{"formula": "intermetallic NiSn2", "sg": "Fm-3m", "xc": "PBEsol", "remark": "doubtful", "electronic density of states near the Fermi level (within about 0.2 eV) [states/eV per atom]": 0.402, "average Fermi velocity [10⁵ m/s]": 8.447}
{"formula": "tantalum platinum nitride (Ta3PtN)", "sg": "Pm-3m", "xc": "revTPSS", "electronic density of states near the Fermi level (within about 0.2 eV) [states/eV per atom]": 0.705}
{"formula": "barium lanthanum zinc antimonide (BaLaZn2Sb2)", "sg": "P-3m1", "xc": "PBEsol", "electronic density of states near the Fermi level (within about 0.2 eV) [states/eV per atom]": 0.634, "G_VRH [GPa]": 36.10, "Hill-averaged Young's modulus [GPa]": 87.82, "C11 [GPa]": 112.0, "C12 [GPa]": 26.38, "C13 [GPa]": 32.32}
{"formula": "intermetallic Ta3Mg", "sg": "P4/mmm", "xc": "r2SCAN", "electronic density of states near the Fermi level (within about 0.2 eV) [states/eV per atom]": 0.730, "average Fermi velocity [10⁵ m/s]": 3.955}